DFT results

cubic carbon (No. 227), V_C-S_C associate, lowest-energy structure taken separately for each charge; HSE06 hybrid DFT; formation energy change ΔE_form of the defect in charge state 0 for a -1.5% hydrostatic change in cell volume 39 meV; formation energy change ΔE_form of the defect in charge state 0 for a +1.5% hydrostatic change in cell volume -46 meV; change in defect formation energy at -2% biaxial strain in the (001) plane, most favorable orientation, charge state 0 60 meV; change in defect formation energy at +2% biaxial strain in the (001) plane, most favorable orientation, charge state 0 -136 meV; strain-induced shift in formation energy for the lowest-energy defect orientation, uniaxial stress along [110], -1% strain, q = 0 -149 meV; strain-induced shift in formation energy for the lowest-energy defect orientation, uniaxial stress along [110], +1% strain, q = 0 -190 meV
bcc Fe (Im-3m), Ni on Fe's site; RPBE (remark: this method missed its lab check); formation energy change ΔE_form for a -1.5% hydrostatic change in cell volume 58 meV; formation energy change ΔE_form for a +1.5% hydrostatic change in cell volume -60 meV; strain-induced change in formation energy, (110) biaxial strain of -2% 89 meV; strain-induced change in formation energy, (110) biaxial strain of +2% -87 meV; ΔE_f at -1% strain under uniaxial stress along [100] 11 meV; ΔE_f at +1% strain under uniaxial stress along [100] -12 meV